Simulation summary

## ScIn(BO3)2 [R-3], (01-12) surface, ending in half a plane of B2O2 over 2 O, from the bulk band edges
DFT-HSE06 results
conduction band minimum below the vacuum level: 3.1 eV

## BaSr3Bi2O [I4mm], (107) surface, ending in Bi over Ba, Sr, O (out of SrO) and Sr, from the bulk band edges
DFT-HSE06 results
conduction band minimum below the vacuum level: 2.1 eV

## CsGaTe2 [C2/c], (110) surface, ending in 2 Te over Ga, from the bulk band edges
r2SCAN+rVV10 results
conduction band minimum below the vacuum level: 2.9 eV

## (10-14)-oriented ilmenite NiTiO3 surface, O-terminated, with 2 O beneath, from the bulk band edges
r2SCAN+U results
conduction band minimum below the vacuum level: 3.9 eV

## (110)-oriented BeCdSn2As4 surface [I-42m, #121], terminated by half a plane of As, with BeCdAs2 beneath, from the bulk band edges
DFT-HSE06 results
conduction band minimum below the vacuum level: 4.6 eV

## (211)-oriented Mg3CdS4 surface [P-43m, #215], terminated by half a plane of Mg2S2, with MgCdS2 beneath, from the bulk band edges
DFT-r2SCAN results
conduction band minimum below the vacuum level: 3.4 eV

## Ca2Zr3O8 [C2/m], (110) surface, ending in O over O and Ca, from the bulk band edges
DFT-r2SCAN results
conduction band minimum below the vacuum level: 2.2 eV

## CaNb2O3(PO4)2 [C2/c], (010) surface, ending in 2 O over 2 O, from the bulk band edges
DFT-HSE06 results
conduction band minimum below the vacuum level: 5.2 eV

## (10-10)-oriented FeAl2F9 surface [P-3m1, #164], terminated by half a plane of F, with AlF, 2 F and FeF beneath, from the bulk band edges
DFT-HSE06 results
conduction band minimum below the vacuum level: 6.8 eV

## (101)-oriented Zn2TiO4 surface [Imma, #74], terminated by half a plane of Zn, with Zn and 4 O beneath, from the bulk band edges
DFT-HSE06 results
conduction band minimum below the vacuum level: 2.3 eV

## Bi3InMo2O12 [C2/c], (100) surface, ending in O over O and Mo, from the bulk band edges
DFT-HSE06 results
conduction band minimum below the vacuum level: 3.7 eV

## ZnWF6 [R-3], (01-12) surface, ending in half a plane of F over 2 F and ZnW, from the bulk band edges
r2SCAN+U results
conduction band minimum below the vacuum level: 5.0 eV

## (01-2)-oriented Gd4Hf3O12 surface [P-1, #2], terminated by 2 O, with O beneath, from the bulk band edges
DFT-r2SCAN results
conduction band minimum below the vacuum level: 1.7 eV

## (110)-oriented clinopyroxene MgGeO3 surface, O-terminated, with Mg beneath, from the bulk band edges
DFT-HSE06 results
conduction band minimum below the vacuum level: 3.6 eV

## Pb(AsF6)F [P-1], (101) surface, ending in F over Pb and F, from the bulk band edges
r2SCAN+rVV10 results
conduction band minimum below the vacuum level: 3.3 eV

## (102)-oriented Zn2TeSe surface [I-42d, #122], Zn-terminated, with Zn2Te2Se2 beneath, from the bulk band edges
DFT-HSE06 results
conduction band minimum below the vacuum level: 3.6 eV

## (0001)-oriented MgRh2SnO6 surface [R3, #146], Rh-terminated, with 3 O and Mg beneath, from the bulk band edges
DFT-r2SCAN results
conduction band minimum below the vacuum level: 4.4 eV

## (01-120)-oriented HgIn4P4S surface [R3m, #160], Hg-terminated, with In4P4S beneath, from the bulk band edges
DFT-HSE06 results
conduction band minimum below the vacuum level: 4.4 eV

## VO(S2O7)(SO4) [P-1, #2], (01-1) surface, O-terminated, with 2 O, S, O, VO, O, O, O and S beneath, from the bulk band edges
r2SCAN+rVV10 results
conduction band minimum below the vacuum level: 8.9 eV

## (0001)-oriented KLuS2 surface [R-3m, #166], terminated by half a plane of K, with S beneath, from the bulk band edges
DFT-r2SCAN results
remark: The ionisation energy lies outside the usual range, so it may be wrong
conduction band minimum below the vacuum level: -0.9 eV

## Ba2CaMgAl2F14 [C2/c], (100) surface, ending in F over Ba, from the bulk band edges
DFT-r2SCAN results
conduction band minimum below the vacuum level: -0.5 eV

## (110)-oriented Sr3CoRuO6 surface [C2/c, #15], Sr-terminated, with O beneath, from the bulk band edges
r2SCAN+U results
conduction band minimum below the vacuum level: 2.0 eV

## K2NaMoF6 [Fm-3m], (110) surface, ending in 2 F over K2NaMoF2, from the bulk band edges
r2SCAN+U results
conduction band minimum below the vacuum level: 1.5 eV

## Sm2Ta2O7Cl2 [C2/m], (001) surface, ending in half a plane of O over Cl, from the bulk band edges
DFT-HSE06 results
remark: 4f levels left out
conduction band minimum below the vacuum level: 4.9 eV

## (101)-oriented Cu2MgGeSe4 surface [I-42m, #121], Cu-terminated, with Se beneath, from the bulk band edges
DFT-HSE06 results
conduction band minimum below the vacuum level: 4.9 eV

## Sr2IrO5 [Pnma], (100) surface, ending in half a plane of O over Sr, O and SrIrO2, from the bulk band edges
DFT-r2SCAN results
conduction band minimum below the vacuum level: 4.0 eV

## (110)-oriented CuGaTeS surface [I2_12_12_1, #24], CuGaS2-terminated, with CuGaTe2 beneath, from the bulk band edges
DFT-r2SCAN results
conduction band minimum below the vacuum level: 4.4 eV

## In4GeSb2Te [I-42m], (110) surface, ending in half a plane of Sb over In, from the bulk band edges
DFT-HSE06 results
conduction band minimum below the vacuum level: 4.9 eV

## Al2SeO6 [Pnnm], (101) surface, ending in O over AlO, from the bulk band edges
DFT-HSE06 results
conduction band minimum below the vacuum level: 4.0 eV

## (10-11)-oriented Ba3SrIrO6 surface [R-3c, #167], O-terminated, with BaSr beneath, from the bulk band edges
DFT-HSE06 results
conduction band minimum below the vacuum level: 1.3 eV

## (110)-oriented Ag5SiO4 surface [Pnnm, #58], terminated by 2 O (out of Ag2O2), with 2 Ag (out of Ag2O2) and Si beneath, from the bulk band edges
DFT-r2SCAN results
conduction band minimum below the vacuum level: 5.3 eV

## BaNdInO4 [P21/c], (100) surface, ending in O over Ba, from the bulk band edges
DFT-r2SCAN results
remark: 4f levels left out
conduction band minimum below the vacuum level: 2.9 eV